Computed values

YPt2Al2 (I4/mmm) was studied in r2SCAN, where its bulk modulus B0 equals 136 GPa.
Within r2SCAN, Ta3C (R-3m, No. 166) is found to have a bulk modulus B0 of 244 GPa.